Computed values

Task: estimate the HISS+SOC result for the (001) face of barium titanium oxide (BaTiO3) [C2/c] (film thickness 11.9 Å).
Answer: calculated electronic band gap 6.0 eV
Measurements on BaTiO3 (P4mm) find a band gap of 3.3 eV (n-type).